We ran r2SCAN meta-GGA on a Zn atom (bonded to 3 O and 1 H; to 4 O without the defect; 1.86 Å from the defect) at an O vacancy holding two H (charge 0; as two H on metals; the missing O was bonded to 1 In and 3 Zn; nearest metals Zn at 1.9 Å, In at 2.0 Å, Zn at 2.1 Å, Zn at 2.9 Å and Zn at 3.1 Å) in reduced-density amorphous InGaZnO4 (ρ = 4.75 g cm⁻³) (remark: such values missed their lab check; a learned potential made the glass) and found that its C_Q (e²qQ/h) of ⁶⁷Zn is 28.2 MHz and its EFG tensor asymmetry is 0.20.
We ran r²SCAN on HSE06 geometries on a vacancy of O next to a vacancy of O in α-quartz SiO2 (P3221) (charge -1, spin 1/2, about C2 symmetry) and found that its total spin population on the O atoms is 0.25 electrons and its total spin population on the Si atoms is 0.75 electrons.
When the dissociation of Mo(N(CH3)2)2* into Mo(N(CH3)2)* and N(CH3)2* on Mo(321) is calculated with RPBE//rev-vdW-DF2 (remark: this method puts whole depositions too far uphill), the energy change of the surface reaction, each species adsorbed on its own is -0.80 eV.
We ran HSE06 hybrid DFT on O replacing N (ON) in monoclinic ordered Sc0.125Al0.875N (#8) (ordered alloy, 2a site coordinated by 3 Al and 1 Sc at an average distance of 1.92 Å) (remark: a lower state may be missing; a charge may not be stable; this method missed its lab check on levels) and found that its ZPL position for hole capture by a center of charge 0 is 4.79 eV, its lattice relaxation energy for hole capture by the 0 charge state is 1.23 eV, its average phonon energy ⟨ħω⟩ for hole trapping at a defect of charge 0 is 71 meV, its Huang–Rhys factor (lower bound) for hole capture in the 0 charge state is 17.3, its classical activation energy for non-radiative capture of a hole by the defect with charge 0 is 2.57 eV and its peak emission energy Eem for hole capture at charge 0 (if radiative) is 3.56 eV.
When an isolated neutral Zr–Cd atom pair (collision treated classically, repulsive wall only, lowest state found, as a function of relative translational energy) is calculated with scalar-relativistic MP2 (remark: not checked against measurements), the σm at 100 eV is 5.04 Å², the σm at 300 eV is 3.17 Å², the σm at 1000 eV is 1.82 Å² and the σm at 3000 eV is 0.970 Å².
When Ba on Hf's site in monoclinic HfO2 (P21/c) (net spin 1 μB at charge -1 and 0 μB at charge -2) is calculated with r2SCAN meta-GGA (remark: one charge is never the lowest (negative U); the host also self-traps holes; such energies were too low in their lab check), the vertical emission energy for radiative capture of a hole by the defect in charge state -2 is 0.10 eV and the vertical optical ionization energy, hole to the valence band, initial charge state -1 is 2.32 eV.
We ran RPBE//r²SCAN+rVV10 on the reaction H2O(g) → O(surface) + H2(g) on Ru(10-10) slab, initially bare, with O surface coverage of 13.1 atoms per square nanometre (periodic surface cell, 0.92 nm² in area) (remark: r2SCAN+rVV10 missed its lab check; r2SCAN+rVV10's magnetism here may be an artefact) and found that its average ΔE of reaction over the coverage range from zero to the present coverage is 0.47 eV.
When the C–O complex (C_N–O_i) in β-Si3N4 (charge +2, C1 symmetry, local vibrational mode: the highest of 2, shared by the defect's O and C) is calculated with r2SCAN meta-GGA, the vibrational frequency in the harmonic approximation is 1221 1/cm, the harmonic LVM frequency (defect carbon as ¹³C instead of ¹²C) is 1192 1/cm and the harmonic LVM frequency with the defect's ¹⁶O replaced by ¹⁸O is 1204 1/cm.